With r2SCAN meta-GGA, we obtain for Cu2DySi2 [P-3m1] an average volume per atom of 17.7 Å³/atom.

With r2SCAN+rVV10, we obtain for Pb2SrO [I4/mmm] an average volume per atom of 24.0 Å³/atom.